Simulation summary

| crystal | case | functional | remark | electronic contribution to the reaction energy [eV] | reaction free energy ΔG(T = 200 °C, p_i = 1 bar for each gas) [eV] | reaction free energy ΔG(T = 300 °C, p_i = 1 bar for each gas) [eV] | reaction free energy ΔG(T = 400 °C, p_i = 1 bar for each gas) [eV] |
|---|---|---|---|---|---|---|---|
| reaction 2 WOF4(g) + 3/2 SiH4(g) → W(s) + WO2F2(g) + 3/2 SiF4(g) + 3 H2(g) | - | rev-vdW-DF2 | this method missed its lab check, putting depositions too far uphill | -4.33 | -5.37 | -5.57 | -5.78 |
| the reaction Ir(MeCp)(cod)(g) + 9/2 CH3CH(CH3)OH(g) → Ir(s) + 9/2 CH3C(CH2)OH(g) + 7 C2H4(g) | cod: 1,5-cyclooctadiene | r²SCAN+rVV10//rev-vdW-DF2 | this method missed its lab check, putting depositions too far uphill | 7.79 | 2.02 | 0.95 | -0.11 |
| reaction Co(EtCp)2(g) + 5 CH3CH2OH(g) → Co(s) + 5 CH3CHO(g) + 7 C2H4(g) | - | RPBE//rev-vdW-DF2 | this method missed its lab check, putting depositions too far uphill | 4.29 | -1.41 | -2.43 | -3.43 |
| Ni(CO)₄(g) + 4 N₂O(g) → Ni(s) + 4 CO₂(g) + 4 N₂(g) | - | optB88-vdW//rev-vdW-DF2 | this method missed its lab check, putting depositions too far uphill | -11.27 | -13.09 | -13.44 | -13.80 |
| reaction Ta(CH3)3Cl2(g) + 35/4 SiH2Cl2(g) → TaSi2(s) + 15/4 SiCl4(g) + 3 SiH3CH3(g) + 2 H2(g) + 9/2 HCl(g) | - | rev-vdW-DF2 | this method missed its lab check, putting depositions too far uphill | 0.14 | -1.20 | -1.45 | -1.71 |
| reaction Ni(Me-amd)2(g) + 1/3 Si3H8(g) → NiSi(s) + 2 CH3NC(CH3)NCH2(g) + 7/3 H2(g) | Me-amd: N,N'-dimethylacetamidinate | r²SCAN+rVV10//rev-vdW-DF2 | this method missed its lab check, putting depositions too far uphill | 0.93 | -1.26 | -1.64 | -2.03 |
| Rh(CH₂CHCH₂)(CO)₂(g) + 7/2 O₃(g) -> Rh(s) + 5 CO₂(g) + 5/2 H₂O(g) | - | r²SCAN+rVV10//rev-vdW-DF2 | this method missed its lab check, putting depositions too far uphill | -29.39 | -30.85 | -31.20 | -31.54 |
| reaction Cu(hfac)2(g) + CH3CH(CH3)OH(g) → Cu(s) + 2 Hhfac(g) + CH3C(CH3)O(g) | Hhfac: hexafluoroacetylacetone (enol), hfac: hexafluoroacetylacetonate | r²SCAN+rVV10//rev-vdW-DF2 | this method missed its lab check, putting depositions too far uphill | 0.07 | -1.01 | -1.21 | -1.41 |
| the reaction MoO2Cl2(g) + 5 N2H4(g) → MoN(s) + 7 H2(g) + 9/2 N2(g) + 2 HCl(g) + 2 H2O(g) | - | optB88-vdW//rev-vdW-DF2 | this method missed its lab check, putting depositions too far uphill | -1.99 | -9.68 | -10.86 | -12.07 |
| reaction CoCp2(g) + 2 SiH3N(CH3)2(g) → CoSi2(s) + 2 CH3NCH2(g) + 5 C2H2(g) + 4 H2(g) | - | rev-vdW-DF2 | this method missed its lab check, putting depositions too far uphill | 11.32 | 4.99 | 3.85 | 2.70 |
| reaction ZrCpCl3(g) + 5 AlH3(N(CH3)3)(g) → ZrAl3(s) + AlCp(g) + AlCl3(g) + 5 N(CH3)3(g) + 15/2 H2(g) | - | r²SCAN+rVV10//rev-vdW-DF2 | this method missed its lab check, putting depositions too far uphill | 1.89 | -3.32 | -4.32 | -5.33 |
| the reaction 19 W(s) + W((CH3)3CN)2(N(CH3)2)2(g) → 4 W2N(s) + 12 WC(s) + 15 H2(g) | - | optB88-vdW//rev-vdW-DF2 | this method missed its lab check, putting depositions too far uphill | -2.78 | -13.46 | -14.96 | -16.47 |